First-principles data

Calculations on the reaction O-[C8H11O2Si]* + MoCl5 → O-MoCl4* + [C8H11O2Si]Cl at a full inhibitor layer of trimethoxy(phenyl)silane (bound by SiPh(OMe)3 + H* → SiC8H11O2* + CH4O; 2.1 per nm²) on amorphous SiO2 with 4.1 OH per nm² (1.45 nm² cell, gas at 10 Pa) with transition-state theory on rev-vdW-DF2//r2SCAN+rVV10 (remark: not checked against measurements; an unconfirmed saddle; one patch of a glass that a learned potential made; the slab has a lower form; with estimated vibrations) yield a log10(net TOF / s⁻¹) at 250 °C, without competing reactions of -16.9, a log10(net TOF / s⁻¹) at 400 °C, without competing reactions of -13.4 and a log10(net TOF / s⁻¹) at 550 °C, without competing reactions of -11.1.